First-principles data

* ordered Si₀.₂₅Ge₀.₇₅SSe in P1: r2SCAN+D3(BJ)-ATM hole mass (harmonic mean over directions) 1.024 m_e
* CsNbS2 in P-6m2: r2SCAN meta-GGA (remark: doubtful: the gap is so narrow that the bands may be inverted) hole mass (harmonic mean over directions) 0.450 m_e
* NaGeAs in P63mc: revTPSS hole mass (harmonic mean over directions) 0.393 m_e
* Cs₂P₂S₅O in Imm2: DFT (PBEsol) (remark: doubtful) hole mass (harmonic mean over directions) 1.378 m_e
* Ba₂LaAsO₆ in C2/m: r2SCAN+D3(BJ)-ATM (remark: doubtful) hole mass (harmonic mean over directions) 1.745 m_e
* MgCdNb₂S₇ in C2: DFT (PBEsol) (remark: doubtful: the gap is so narrow that the bands may be inverted) hole mass (harmonic mean over directions) 0.504 m_e
* Sn5SiN8 in Pm: DFT (PBEsol) (remark: doubtful) hole mass (harmonic mean over directions) 1.616 m_e
* KLi₂Bi in Pmmn: r2SCAN meta-GGA hole mass (harmonic mean over directions) 0.255 m_e, highest zone-centre vibration of the computed cell 379.6 cm⁻¹